hexagonal Zr$_3$NbC$_2$N$_2$ (space group P$\bar{6}$m2, #187) | DFT (PBEsol) | density of states within about 0.4 eV of the Fermi energy 0.308 states/eV per atom